First-principles data

Compound	Space group	Functional	Formation energy [eV/atom]
CrFe2ZnN (chromium iron zinc nitride)	P4/mmm	DFT-PBEsol	-0.23
InAlPSb	P2221	PET-MAD-S 1.6 (machine-learned potential)	-0.32
intermetallic V5Pt	Cmmm	hybrid DFT (HSE06)	-0.37
Sr4Au2AsP	P2/m	DFT (r2SCAN)	-1.06